orthorhombic SnO (tin monoxide) [#29] by HSE06 -> calculated energy gap 2.26 eV [expt.: SnO (P4/nmm): band gap = 0.7 eV]
monoclinic C₄H₉NO₄Se [#7], (001) plane strained biaxially by +0.8% by HSE06+D3(BJ) -> calculated energy gap 5.12 eV
orthorhombic VAu₂ [#63], (001) plane strained biaxially by -1% by HSE06 -> calculated energy gap 0.00 eV
CdHfF6 [P4/mmm], P4/mmm order with 33% unlike pairs by PBEsol -> calculated energy gap 0.00 eV
moganite (SiO2) [C2/c], -1.6% biaxial strain in the (010) plane by r²SCAN -> calculated energy gap 6.70 eV [expt.: unstrained SiO2 (amorphous, fused silica): band gap = 9.0 eV (298 K)]
hexagonal Ti₃Co₂Au₃ [#189], +2.25% shear deformation between [112̄0] and [0001] by r2SCAN-L -> calculated energy gap 0.00 eV
orthorhombic CsMg₃ZnPAs₂ [#25] by TPSS -> calculated energy gap 1.23 eV
Ag2Al2STe3 [P1] by PBEsol0 -> calculated energy gap 2.72 eV
monoclinic Co₃Ni₂Cu [#12] by PBEsol+DMFT -> calculated energy gap 0.00 eV
BaSrGeS4 [P21/m], -2.4% uniaxial strain along [100], other dimensions held by LAK -> calculated energy gap 3.34 eV
cubic Sc₃As₄ [#220] by HSEsol -> calculated energy gap 0.00 eV
tetragonal Au₂Mn [#139] by r²SCAN -> calculated energy gap 0.00 eV
cubic Li₂PtH₆ (lithium hexahydridoplatinate(IV)) [#225], +2% strain along [110], no Poisson relaxation by GLLB-SC -> calculated energy gap 4.80 eV
MnFe4Co4Ni [P4mm], +3% uniaxial strain along [110], other dimensions held by PBEsol -> calculated energy gap 0.00 eV
rhombohedral Pt₂Cu₄Al [#160] by PBEsol -> calculated energy gap 0.00 eV
Ti3V2Hf3 [Immm], at 8 GPa by r²SCAN -> calculated energy gap 0.00 eV
stibnite Sb2S3 [Pnma], -1.5% uniaxial strain along [001] by HSE06+D3(BJ) -> calculated energy gap 1.80 eV [expt.: unstrained Sb2S3 (orthorhombic, Pnma): band gap = 1.7 eV (300 K)]
orthorhombic Ag₂CuAsS₄ [#40] by HSE06 -> calculated energy gap 0.00 eV
rock-salt MgS [Fm-3m] by DD-r2SCANH -> calculated energy gap 4.68 eV
trigonal CoNi₄Al₅ [#156], at 2 GPa by PBEsol -> calculated energy gap 0.00 eV
tetragonal CaTl₂CdF₆ [#123], at 3 GPa by RS-DDH (remark: doubtful: the step to a band edge, which was taken from another method's bands, may not hold here) -> calculated energy gap 6.29 eV
tetragonal ordered Ba₀.₅Sr₀.₅ZnCl₄ [#82] by r²SCAN -> calculated energy gap 5.22 eV
B1 lanthanum monosulfide by WC -> calculated energy gap 0.00 eV [expt.: band gap = 0 eV (a metal, no gap)]
cubic Rb₂CoF₆ [#225], at the lattice parameters of Cs₂CoF₆ by HSE06 -> calculated energy gap 2.38 eV